crystal; symmetry; case; method; lowest optical phonon at the zone centre (negative if imaginary) [cm⁻¹]
Al2GaInN4; C2/m; at 8 gigapascals; r2SCAN meta-GGA; 157.4